monoclinic Cu₂SiTe₃ (Cc), temperature: 900, bands: hse06, carriers: electrons, doping: 19
functional: r2SCAN's bands fitted to HSE06's (with spin-orbit coupling)
HSE06+SOC band gap of the bands used: 0.83 eV

monoclinic indium tungsten oxide InWO₄ (C2/m), temperature: 600, bands: hse06, carriers: holes, doping: 19
functional: r2SCAN's bands fitted to HSE06's (with spin-orbit coupling)
HSE06+SOC band gap of the bands used: 1.80 eV

LiCuAsP3 (P-1), temperature: 600, bands: hse06, carriers: holes, doping: 19
functional: r2SCAN's bands fitted to HSE06's (with spin-orbit coupling)
HSE06+SOC band gap of the bands used: 0.93 eV

rhombohedral Sn₂Na₂Rb₂Sb₂BrCl (R3m), temperature: 600, bands: hse06, carriers: electrons, doping: 19
functional: r2SCAN's bands fitted to HSE06's (with spin-orbit coupling)
HSE06+SOC band gap of the bands used: 1.45 eV